ωB97X-D3(BJ) run on reactant complex of the gas-phase ligand exchange Cu(acac)2 + SiCl4 → Cu(acac)Cl + SiCl3OC(CH3)(CHC(CH3)(O)), doublet; acac: acetylacetonate finished: d(Si–O) for the bond formed by the reaction = 3.68 Å, Si-O Mayer bond order (bond formed by the reaction) = 0.00
B3LYP-D4/C-PCM run on 2nd intermediate of H3O⁺-mediated acid hydrolysis of the Si–O bond of Si(OH)F2–OSiH3 (cluster model, SiO2) in aqueous solution, 2 further explicit waters, etchant at 1 mol/L, associative path; at this point: adduct finished: distance between the central Si and the leaving O = 1.821 Å
B3LYP-D4/C-PCM run on first reaction intermediate formed when HF breaks the Si-O bond of Si(OH)3-OSi(OH)3 (a model cluster for SiO2) in water, 4 further explicit waters, etchant at 1 mol/L, associative path; at this point: adduct finished: distance between the central Si and the leaving O = 1.667 Å, Si–F distance to the incoming group = 1.768 Å, bond angle between the newly attached and departing groups = 90 °
B3LYP-D4/C-PCM run on the second transition state in the aqueous cleavage of the Si-O bond of Si(OSiH3)2(OH)-OH (a cluster model of SiO2) by H2PO4⁻, 3 further explicit waters, etchant at 1 mol/L, associative path; at this point: H transfer finished: distance between the central Si and the leaving O = 1.835 Å, imaginary frequency (absolute value) = 680 1/cm
B3LYP-D4/C-PCM run on first reaction intermediate formed when H3PO4 breaks the Si-O bond of Si(OH)2F-OSiH3 (a model cluster for SiO2) in water, no further explicit waters, etchant at 1 mol/L, associative path; at this point: adduct finished: distance between the central Si and the leaving O = 1.642 Å
B3LYP-D4/C-PCM run on fifth transition state in the aqueous cleavage of the Si-O bond of SiF2-O in the ring SiF2O(SiH2O) (a cluster model of strained SiO2) by H3PO4, 3 further explicit waters, etchant at 1 mol/L, associative path; at this point: Si-O breaks finished: distance between the central Si and the leaving O = 2.245 Å, imaginary frequency (absolute value) = 143 1/cm
B3LYP-D4/C-PCM run on first transition state in the aqueous cleavage of the Si-O bond of Si(CH3)2(OH)-OSi(OH)3 (a cluster model of a low-k organosilicate) by HF with HCl, 3 further explicit waters, etchant at 1 mol/L, its parts already together, associative path; at this point: Si-F forms and 2 H transfers finished: distance between the central Si and the leaving O = 1.649 Å, imaginary frequency (absolute value) = 241 1/cm, interatomic distance r(Si-F) for the developing bond = 2.141 Å, angle θ between the incipient bond and the bond to the leaving group (LG) = 86 °
B3LYP-D4/C-PCM run on TS2 (Si(OH)F2-OSiH3 + HF, Si–O cleavage, SiO2 cluster model, aq.), no further explicit waters, etchant at 1 mol/L, associative path; at this point: H transfer finished: distance between the central Si and the leaving O = 1.812 Å, imaginary frequency (absolute value) = 1432 1/cm